First-principles data

Within r2SCAN+rVV10, SiMe3(OMe) adsorbed on hydroxylated α-Al2O3(0001), with 15.3 bridging OH per nm² (coverage 0.73 per nm², intact) is found to have a total Bader charge summed over the adsorbate atoms, net of nuclear charge of 0.01 e and an adsorption-induced vacuum level shift of -0.22 eV. Within r2SCAN+rVV10, Hf(OtBu)4 adsorbed on Ru(0001), with a quarter layer of O in hcp hollows (2×2) (coverage 0.57 per nm², intact) (remark: a bond of the surface opens) is found to have a total Bader charge summed over the adsorbate atoms, net of nuclear charge of 0.10 e and a change in surface work function due to the adsorbate of -1.01 eV. CH3C(CH)CH3/TaSi2(10-12) (Si-terminated) was studied in rev-vdW-DF2, where its q_Bader(ads) equals -0.74 e, its adsorption-induced work function change at a coverage of one adsorbate per 1.53 nm² equals -0.64 eV and its upper end of the adsorbate's harmonic vibrational spectrum equals 3030 cm-1. Ti(N(CH3)2)2 adsorbed on a (110)-oriented, aluminum-terminated Al3Ti substrate was studied in rev-vdW-DF2, where its q_Bader(ads) equals -0.52 e, its adsorption-induced work function change at a coverage of one adsorbate per 1.4 nm² equals -0.85 eV and its upper end of the adsorbate's harmonic vibrational spectrum equals 2980 cm-1. cyclo[C(CF3)CHC(CF3)OSiO] adsorbed on Rh(111) was studied in rev-vdW-DF2, where its q_Bader(ads) equals 0.19 e, its adsorption-induced work function change at a coverage of one adsorbate per 1.57 nm² equals 0.22 eV and its upper end of the adsorbate's harmonic vibrational spectrum equals 3114 cm-1. Within rev-vdW-DF2, TiF adsorbed on Al-terminated γ-TiAl(110) is found to have a q_Bader(ads) of 0.42 e, an adsorption-induced work function change at a coverage of one adsorbate per 1.37 nm² of 0.39 eV and an upper end of the adsorbate's harmonic vibrational spectrum of 664 cm-1. acetone adsorbed on bare Cu2O(111) (coverage 0.81 per nm², intact) was studied in r2SCAN+rVV10, where its total Bader charge summed over the adsorbate atoms, net of nuclear charge equals 0.03 e and its adsorption-induced vacuum level shift equals -1.21 eV. Within rev-vdW-DF2, the Si-terminated MoSi2(10-11) slab (hexagonal bulk structure) with MoO(OH)Cl2 adsorbed (remark: some starts fell apart, so it may be short-lived) is found to have a q_Bader(ads) of -1.88 e, an adsorption-induced work function change at a coverage of one adsorbate per 1.07 nm² of 0.10 eV and an upper end of the adsorbate's harmonic vibrational spectrum of 3475 cm-1. Within r2SCAN+rVV10, AlEt3 adsorbed on bare Pt(111) (coverage 0.94 per nm², intact) (remark: at best metastable, as a reacted form is lower in r2SCAN+rVV10) is found to have a total Bader charge summed over the adsorbate atoms, net of nuclear charge of 0.27 e and a change in surface work function due to the adsorbate of -0.50 eV. AuMe3(PMe3) adsorbed on α-cristobalite SiO2(101) with 4.9 single silanols per nm² (coverage 0.61 per nm², intact) was studied in r2SCAN+rVV10, where its total Bader charge summed over the adsorbate atoms, net of nuclear charge equals 0.05 e and its adsorption-induced vacuum level shift equals -0.59 eV. Within r2SCAN+rVV10, HfBr4/O-terminated TiN(111), O filling the next N layer, one in three O bearing H (coverage 1.08 per nm², intact) (remark: an idealized termination) is found to have a total Bader charge summed over the adsorbate atoms, net of nuclear charge of 0.00 e and a change in surface work function due to the adsorbate of 2.04 eV. Within rev-vdW-DF2, Mo(CH3NCH2)(N(CH3)2)3 adsorbed on Mo(110) precovered with 14.3 Si per nm² (1.75 nm² cell) (remark: an adsorbed state may be short-lived) is found to have a q_Bader(ads) of -1.25 e, a ΔΦ (after minus before adsorption) of -1.17 eV and an upper end of the adsorbate's harmonic vibrational spectrum of 3078 cm-1. Within r2SCAN+rVV10, adsorbed WCl6 on a bare monoclinic ZrO2 (-111) surface (coverage 0.75 per nm², intact) (remark: at best metastable, as a reacted form is lower in r2SCAN+rVV10; a bond of the surface opens) is found to have a total Bader charge summed over the adsorbate atoms, net of nuclear charge of -0.35 e and an adsorption-induced vacuum level shift of 0.57 eV. ring fragment cyclo[C(CH)CCCHCH] adsorbed on the Si-terminated NiSi2(111) facet was studied in rev-vdW-DF2, where its q_Bader(ads) equals -2.69 e, its adsorption-induced work function change at a coverage of one adsorbate per 1.15 nm² equals -0.28 eV and its upper end of the adsorbate's harmonic vibrational spectrum equals 3111 cm-1. Within rev-vdW-DF2, Ir(111) with adsorbed CH2CHCH(CH2)O is found to have a q_Bader(ads) of -0.57 e, an adsorption-induced work function change at a coverage of one adsorbate per 1.03 nm² of -0.58 eV and an upper end of the adsorbate's harmonic vibrational spectrum of 3020 cm-1. SiH3(NMe2) adsorbed on bare CoSi2(111), ending in a Si-Co-Si trilayer (coverage 0.91 per nm², intact) was studied in r2SCAN+rVV10 (remark: at best metastable, as a reacted form is lower in r2SCAN+rVV10), where its total Bader charge summed over the adsorbate atoms, net of nuclear charge equals -0.06 e and its change in surface work function due to the adsorbate equals -1.27 eV. SiH3(NEt2) adsorbed on a free monolayer of MoS2 (coverage 0.72 per nm², intact) was studied in r2SCAN+rVV10, where its total Bader charge summed over the adsorbate atoms, net of nuclear charge equals 0.01 e and its adsorption-induced vacuum level shift equals -0.16 eV. Within r2SCAN+rVV10, HfCl4 adsorbed on bare Si(111), with adatoms and rest atoms (2×2) (coverage 0.65 per nm², intact) (remark: partly dissociated, with a bond stretched by over 18%; at best metastable, as a reacted form is lower in r2SCAN+rVV10) is found to have a total Bader charge summed over the adsorbate atoms, net of nuclear charge of -0.43 e and an adsorption-induced vacuum level shift of 0.21 eV. Within rev-vdW-DF2, CH3CH2CH2CH2/NbSi2(10-12) (Si-terminated) is found to have a q_Bader(ads) of -0.65 e, an adsorption-induced work function change at a coverage of one adsorbate per 1.53 nm² of -0.41 eV and an upper end of the adsorbate's harmonic vibrational spectrum of 3014 cm-1. Within r2SCAN+rVV10, CH4 adsorbed on bare cubic TaN(100), distorted (coverage 0.65 per nm², intact) (remark: the thin slab distorts; the surface is metastable, as it has a lower form) is found to have a total Bader charge summed over the adsorbate atoms, net of nuclear charge of -0.02 e and a change in surface work function due to the adsorbate of -0.16 eV. Within rev-vdW-DF2, SiF2N(CH3)2 adsorbed on Si-terminated Mo3Si(110) is found to have a q_Bader(ads) of -0.47 e, an adsorption-induced work function change at a coverage of one adsorbate per 1.35 nm² of -0.15 eV and an upper end of the adsorbate's harmonic vibrational spectrum of 3025 cm-1. Within r2SCAN+rVV10, Ti(OiPr)4 adsorbed on fluorinated monoclinic HfO2(-111), with 18.3 F per nm² (coverage 0.57 per nm², intact) (remark: the surface is metastable, as it has a lower form; a bond of the surface opens) is found to have a total Bader charge summed over the adsorbate atoms, net of nuclear charge of 0.31 e and an adsorption-induced vacuum level shift of -2.01 eV. Ru(CH3C(O)CC(CH3)O)(acac)2 adsorbed on Ru/Si-terminated CsCl-type RuSi(110) (acac: acetylacetonate) was studied in rev-vdW-DF2, where its q_Bader(ads) equals -1.48 e, its adsorption-induced work function change at a coverage of one adsorbate per 1.7 nm² equals -1.66 eV and its upper end of the adsorbate's harmonic vibrational spectrum equals 3105 cm-1. CH2NC/ScSi(010) (Sc/Si-terminated, axis convention c < a < b) was studied in rev-vdW-DF2, where its q_Bader(ads) equals -2.16 e, its adsorption-induced work function change at a coverage of one adsorbate per 1.16 nm² equals 0.34 eV and its upper end of the adsorbate's harmonic vibrational spectrum equals 3095 cm-1. acetone adsorbed on bare NiSi(010), in the setting Pnma, whose b is the shortest axis (coverage 0.89 per nm², intact) was studied in r2SCAN+rVV10 (remark: the thin slab distorts; the surface is metastable, as it has a lower form), where its total Bader charge summed over the adsorbate atoms, net of nuclear charge equals -1.43 e and its change in surface work function due to the adsorbate equals -0.28 eV. Within rev-vdW-DF2, CCHCHCHC on a C54 TiSi2(131) surface terminated by both Si and Ti atoms (indexed with a < b < c) is found to have a q_Bader(ads) of -3.47 e, an adsorption-induced work function change at a coverage of one adsorbate per 1.11 nm² of -0.17 eV and an upper end of the adsorbate's harmonic vibrational spectrum of 3073 cm-1. EtI adsorbed on β-Si3N4(0001) with 6.0 NH2 and 6.0 NH per nm² (coverage 0.67 per nm², intact) was studied in r2SCAN+rVV10, where its total Bader charge summed over the adsorbate atoms, net of nuclear charge equals -0.01 e and its adsorption-induced vacuum level shift equals 0.28 eV. Within r2SCAN+rVV10, SiH2I2 on the bare cobalt (0001) surface (coverage 1.19 per nm², intact) (remark: at best metastable, as a reacted form is lower in r2SCAN+rVV10) is found to have a total Bader charge summed over the adsorbate atoms, net of nuclear charge of 0.00 e, a change in surface work function due to the adsorbate of -1.48 eV and an adsorbate magnetic moment, Hirshfeld spin analysis, magnitude of 0.05 μB. Within r2SCAN+rVV10, MoO2Cl2 adsorbed on hydroxylated hexagonal La2O3(0001) with 10.0 OH per nm² (coverage 0.83 per nm², intact) (remark: partly dissociated, with a bond stretched by over 18%; one of several forms of this termination; the surface is metastable, as it has a lower form; a bond of the surface opens) is found to have a total Bader charge summed over the adsorbate atoms, net of nuclear charge of -0.50 e and an adsorption-induced vacuum level shift of 1.63 eV. AlHI* on Al-terminated θ-CuAl2(001) was studied in rev-vdW-DF2, where its q_Bader(ads) equals -0.64 e, its adsorption-induced work function change at a coverage of one adsorbate per 1.46 nm² equals 0.20 eV and its upper end of the adsorbate's harmonic vibrational spectrum equals 1201 cm-1. Within rev-vdW-DF2, Ru(dmbd) adsorbed on Al-terminated RuAl(100) (dmbd: 2,3-dimethylbutadiene) is found to have a q_Bader(ads) of -1.56 e, an adsorption-induced work function change at a coverage of one adsorbate per 1.07 nm² of 0.09 eV and an upper end of the adsorbate's harmonic vibrational spectrum of 3068 cm-1. SiHF on MnP-type RhSi(011), Si-terminated, in the b < a < c axis setting was studied in rev-vdW-DF2, where its q_Bader(ads) equals 0.45 e, its adsorption-induced work function change at a coverage of one adsorbate per 1.58 nm² equals 0.09 eV and its upper end of the adsorbate's harmonic vibrational spectrum equals 2068 cm-1.